{"formula": "WMoN2", "sg": "P3m1", "case": "(11-20) surface, 7.3 Å film", "xc": "PBEsol", "average nearest-neighbour interatomic distance [angstrom]": 1.976, "extent of the slab's atomic coordinates along the surface normal [angstrom]": 6.158, "minimum atomic pair distance r_min [angstrom]": 1.920}
{"formula": "orthorhombic IrSi (001)", "case": "film thickness 6.3 Å", "xc": "PBEsol", "average nearest-neighbour interatomic distance [angstrom]": 2.376, "extent of the slab's atomic coordinates along the surface normal [angstrom]": 5.210, "minimum atomic pair distance r_min [angstrom]": 2.365}
{"formula": "GeBiSbTe4", "sg": "R3m", "case": "free-standing 2D crystal, 1-layer-thick film", "xc": "rev-vdW-DF2", "average nearest-neighbour interatomic distance [angstrom]": 2.994, "thickness between the outermost atoms [angstrom]": 11.23, "unit cell dimension a [angstrom]": 4.268}
{"formula": "AlN", "sg": "F-43m", "case": "(110) surface, 13.9 Å film", "xc": "PBEsol", "average nearest-neighbour interatomic distance [angstrom]": 1.863, "extent of the slab's atomic coordinates along the surface normal [angstrom]": 12.36, "minimum atomic pair distance r_min [angstrom]": 1.787}
{"formula": "RuAs", "sg": "Pnma", "case": "(001) surface, 9.5 Å film", "xc": "r2SCAN", "average nearest-neighbour interatomic distance [angstrom]": 2.446, "extent of the slab's atomic coordinates along the surface normal [angstrom]": 8.631, "minimum atomic pair distance r_min [angstrom]": 2.411}
{"formula": "LiZrNbCu (010)", "sg": "Pmm2", "case": "film thickness 15.2 Å", "xc": "PBE", "average nearest-neighbour interatomic distance [angstrom]": 2.619, "extent of the slab's atomic coordinates along the surface normal [angstrom]": 14.20, "minimum atomic pair distance r_min [angstrom]": 2.375}
{"formula": "PtNiSi2 (100)", "sg": "Pmn21", "case": "film thickness 7.0 Å", "xc": "PBE", "average nearest-neighbour interatomic distance [angstrom]": 2.321, "extent of the slab's atomic coordinates along the surface normal [angstrom]": 5.236, "minimum atomic pair distance r_min [angstrom]": 2.245}
{"formula": "HfTiS4 (010)", "sg": "Cmmm", "case": "film thickness 4.2 Å", "xc": "r2SCAN", "average nearest-neighbour interatomic distance [angstrom]": 2.430, "extent of the slab's atomic coordinates along the surface normal [angstrom]": 3.461, "minimum atomic pair distance r_min [angstrom]": 2.372}